Formula; Symmetry; System; Functional; Result
PtSb2S4; P21/m; -; HSE06+D3; total magnetic moment per atom 0.00 Bohr magnetons per atom
Ca3Lu2CrFe4C10; Amm2, no. 38; double counting: fixed, bands: r2scan, kelvin: 600; r²SCAN+DMFT at 600 K with a fixed double counting; magnetic-ion contribution to the states at the poorer edge of the DMFT gap (0 if there is no gap or a wide band sets it) 0.00 %
RbTiCdAs2; Cmmm, no. 65; no spin; r2SCAN; cell volume per atom 28.1 Å3/atom
Pd2S; Pbam, no. 55; -; r²SCAN+rVV10; total magnetic moment per atom 0.00 Bohr magnetons per atom
Fe2Pt3Si; C2/m, no. 12; double counting: fixed, bands: r2scan, kelvin: 600; r²SCAN+DMFT at 600 K with a fixed double counting; "magnetic-ion contribution to the states at the poorer edge of the DMFT gap (0 if there is no gap or a wide band sets it) 0.00 %; average long-lived magnetic moment of the Fe atoms from DMFT 2.53 Bohr magnetons"
LaMgNiN3; P2_1/m, no. 11; -; r2SCAN; "mass density 4.18 g/cm3; decomposition energy (negative if stable) 74 meV atom⁻¹; cohesive energy per atom 4.82 eV atom⁻¹; electronic density of states at the Fermi level N(E_F) 0.25 per eV per atom"
Sc2Au4ZnAl; Pmma; -; r2SCAN; "modulus of rigidity 55.6 GPa; elastic modulus 146 GPa"
ordered Mg0.25Zn0.75Ni; I4/mmm, no. 139; -; r2SCAN; cell volume per atom 11.9 Å3/atom
HfMnZn2; R-3m, no. 166; -; r2SCAN; "maximum local magnetic moment 3.96 Bohr magnetons; J_s 0.42 T; abs(P(E_F)) 46 %; energy of the lowest non-ferromagnetic order relative to the ferromagnetic state -41 meV per magnetic atom"
La2SiN2S2; P-1, no. 2; -; r²SCAN+rVV10; cell volume per atom 18.6 Å3/atom
Rb3BaNi2Ir2O12; R3m, no. 160; -; r2SCAN; "mass density 6.59 g/cm3; decomposition energy (negative if stable) 52 meV atom⁻¹; cohesive energy per atom 4.43 eV atom⁻¹; electronic density of states at the Fermi level N(E_F) 0.44 per eV per atom"
CuPd2F6; P2_1/c, no. 14; -; r2SCAN; "maximum local magnetic moment 1.35 Bohr magnetons; J_s 0.00 T; energy of the lowest non-ferromagnetic order relative to the ferromagnetic state -82 meV per magnetic atom"
CaMnZnP2; P3m1, no. 156; transition: Néel; HSE06 fit to orders; Curie-Weiss temperature from HSE06 energy mapping -918 K
BaMn3S4; Pma2; -; r2SCAN; cell volume per atom 25.3 Å3/atom
MgBeSe2; I-42d; -; r2SCAN; "mass density 3.72 g/cm3; decomposition energy (negative if stable) 44 meV atom⁻¹; cohesive energy per atom 3.80 eV atom⁻¹"
Ca10(PO4)6S; P-3, no. 147; -; r2SCAN; total magnetic moment per atom 0.00 Bohr magnetons per atom
Y3B; Pnma, no. 62; -; r2SCAN; calculated band gap 0.00 eV
Ti4VN4; I4/m, no. 87; -; r2SCAN; total magnetic moment per atom 0.15 Bohr magnetons per atom
GaIrWO6; P42nm; -; r²SCANh; "calculated minimum direct energy gap 1.73 eV; calculated band gap including spin-orbit coupling 1.49 eV; mass density 9.50 g/cm3; decomposition energy (negative if stable) 65 meV atom⁻¹"
NbV2Ga; P4_2/mmc, no. 131; (211)-oriented surface; r2SCAN; WF 4.01 eV
Ca3Cu4O7; Cmmm, no. 65; -; r²SCAN+U; cell volume per atom 11.8 Å3/atom
MnPd4B; Cmmm, no. 65; -; r2SCAN; total magnetic moment per atom 0.00 Bohr magnetons per atom
CrRuTcO3F6; P3c1; -; r²SCAN+U; ΔH_f -2.25 eV atom⁻¹
ScZr3N5; P-1, no. 2; -; r2SCAN; ΔH_f -1.88 eV atom⁻¹